DFT results

| Compound | Symmetry | Theory | Result |
|---|---|---|---|
| Au3 Ba1 In2 | Cmcm, #63 | r2SCAN meta-GGA | ħω_p (intraband, unscreened) 4.00 eV; minimum principal-axis bare plasma energy ħω_p,min 3.28 eV; first (lowest) plasmon energy 8.86 eV; −Re(ε)/Im(ε) at a wavelength of 633 nm 0.53; fraction of incident sunlight absorbed by an opaque specimen 36 %; T_vis of a 10 nm film 29 % |
| La9Ru4In5 | I4/mmm | r2SCAN meta-GGA | ΔH_f -0.53 eV per atom |
| As1 Cr1 S1 | P2_13, #198 | r2SCAN meta-GGA | electron DOS mass m_de 3.9 m_0; effective density of states in the conduction band at 300 K 2e+20 per cm³; separation between the lowest conduction band and the next one of the same spin 0.00 eV; opposite-spin CB edge relative to the overall CB minimum 0.24 eV; hole effective mass m_h* 0.55 m_0; effective hole mass for density of states calculations 2.8 m_0 |
| Fe1 Pd1 Sc2 | P4/mmm, #123 | r2SCAN meta-GGA | density 6.13 g/cm3 |